amorphous InGaZnO4 of low density (4.75 g/cm³), Zn atom (bonded to 4 O; 2.13 Å from the defect) at an O vacancy holding one H (charge -1; as H on metal; the missing O was bonded to 1 Ga and 3 Zn; nearest metals Ga at 1.7 Å, Zn at 1.8 Å, Zn at 2.1 Å, Ga at 3.7 Å and In at 3.7 Å); DFT-r2SCAN (remark: not checked against measurements; a learned potential made the glass; it may ionize in a larger cell; metals trap two of the electrons, and in HSE06 such forms are almost never as stable as charge +1; without the cell's charged background, about 0.2 eV higher per unit of positive charge; with the core hole its sign may differ); initial-state Zn 1s core-level binding energy shift relative to the Zn average in the defect-free film -0.27 eV; defect-induced initial-state shift in the Zn 1s binding energy of the same atom -0.09 eV